Task: estimate the ωB97M-V//ωB97X-D3(BJ) result for the gas-phase formation of SiH2ClSiCl3 and HCl from SiH2Cl2 and SiHCl3 by silylation (remark: not checked against measurements).
Answer: H(TS) − H(separated reactants) at 298 K on the singlet (S = 0) surface 262.6 kJ/mol

Q: What does HSE06-D3(BJ)//r2SCAN+rVV10 give for the reaction Zn (adatom) + In (top layer) → Zn (top layer) + In (adatom) (an adatom's exchange into the top layer) on clean (110) surface of InP (1.47 nm² cell) (remark: not checked against measurements)?
A: The activation energy is 1.17 eV and the ΔE‡_rev is 1.52 eV.

Q: What does scalar-relativistic Hartree-Fock give for an isolated pair of neutral Al and Ge atoms (lowest electronic state found, relative to the separate atoms) (remark: not checked against measurements)?
A: The energy relative to the separated atoms at R = 1.8 Å is 2.596 eV, the energy relative to the separated atoms at R = 2 Å is 0.032 eV and the energy relative to the separated atoms at R = 2.2 Å is -1.113 eV.

Q: What does HSE06 on r2SCAN geometries give for an O atom (bonded to 3 In and 1 Zn; 3.88 Å from the defect) at an O vacancy (charge +2; the missing O was bonded to 4 In and 1 Zn; nearest metals Zn at 2.2 Å, In at 2.5 Å, In at 2.6 Å, In at 2.7 Å and In at 2.8 Å) in amorphous In-Zn oxide (In:Zn = 5:1) (remark: such values missed their lab check; a learned potential made the glass)?
A: The ¹⁷O quadrupole coupling constant (C_Q) is -1.81 MHz.

Task: estimate the r²SCAN result for substitutional Br on the O site at the (11-20) prismatic stacking fault in ZnO in P6_3mc (with a shift of 1/2[1-101], charge +1).
Answer: Bader charge on Br at the site closest to the fault plane -0.58 e, nearest-neighbor distance of Br on the site nearest the fault plane 2.455 Å, bromine Bader net charge away from the fault (bulk-like site) -0.56 e and distance between Br and its closest neighboring atom, far from the fault 2.467 Å

Task: estimate the DLPNO-CCSD(T)/CBS//B3LYP-D4 plus ωB97M-V/SMD solvation result for F⁻-induced Si–N bond scission in Si(NHSiH3)(NH2)2-NH2 (a cluster representing silicon nitride) in water (3 further explicit waters, etchant at 1 mol/L, associative path) (remark: this method missed its lab check).
Answer: Gibbs energy ΔG of the post-reactive complex relative to the reactants at infinite separation (25 °C) -3.1 kJ/mol

Task: estimate the r2SCAN+rVV10 result for adsorbed HCHO on bare Co(0001) (coverage 1.19 per nm², intact) (remark: this method missed its lab check).
Answer: adsorption energy E_ads (negative = exothermic) -1.36 eV

Q: What does HSE06 give for interstitial hydrogen near the interface between amorphous Al2O3 and the underlying amorphous In3GaZn2O8 (3.6 Å into the amorphous In3GaZn2O8 from interface 2, bonded to 1 O at charge +1, bonded to 1 In + 1 Zn at charge -1) (remark: one site in one model; shallow levels aren't counted)?
A: The stable defect charge from VBM to CBM of amorphous In3GaZn2O8 is 1 e.